Q: What does hybrid DFT (HSE06) give for the (110) surface of Si in Ia-3 (9.3 Å film, hydrogen-capped)?
A: The calculated band gap is 0.99 eV.
Experimentally, bulk Si (BC8, Ia-3) has a band gap of 0.03 eV (direct).

Task: estimate the DFT (r2SCAN) result for the (010) surface of Rb2SnZn2Te4 in C2/m (4.4 Å film).
Answer: calculated band gap 1.68 eV

Q: What does DFT (PBEsol) give for a (11-20) thin film of La2Rh (roughly 8 Å in thickness, outermost La sites occupied by Y)?
A: The calculated band gap is 0.00 eV.

Task: estimate the hybrid DFT (HSE06) result for Cd4HgSeTe4 in Imm2, orthorhombic.
Answer: calculated band gap 1.00 eV

Q: What does HSE12s give for Ag2CuMg in Fm-3m, cubic?
A: The calculated band gap is 0.00 eV.

Q: What does hybrid DFT (HSE06) give for the (100) facet of AlCoCu in P21/m, monoclinic (3.8 Å slab)?
A: The calculated band gap is 0.00 eV.

Task: estimate the r2SCAN+D3(BJ)-ATM+SOC result for the (100) surface of SrMg2SnSi in I4mm (6.9 Å film).
Answer: calculated band gap 0.00 eV

Task: estimate the hybrid DFT (HSE06) result for the (001) surface of Rh5Pt4 in I4/mmm (7.7 Å film).
Answer: calculated band gap 0.00 eV

Q: What does DFT (PBEsol) give for Ga5Ti4V in P4/mmm, tetragonal?
A: The calculated band gap is 0.00 eV.

Task: estimate the HLE17 result for the (100) facet of C2TaZr in P4/nmm, tetragonal (9.6 Å slab).
Answer: calculated band gap 0.00 eV

Q: What does hybrid DFT (HSE06) give for the (100) surface of CaRuB in P4/nmm (9.9 Å film)?
A: The calculated band gap is 0.00 eV.

Q: What does r2SCAN+SOC give for the (0001) facet of AuPt2Te3 in P-3m1, trigonal (10.2 Å slab)?
A: The calculated band gap is 0.00 eV.

Task: estimate the RS-DDH result for Al4Ga6N12ScY in C2, monoclinic.
Answer: calculated band gap 3.66 eV

Task: estimate the HSEsol result for Al2GaIn3N6 in C2, monoclinic.
Answer: calculated band gap 2.15 eV

Task: estimate the MVS result for VNbO4 in C2/m (remark: doubtful: the gap is so narrow that the bands may be crossed or inverted).
Answer: calculated band gap 0.08 eV

Task: estimate the LDA (VWN) result for HfTiS2Se2 in P2/m.
Answer: calculated band gap 0.00 eV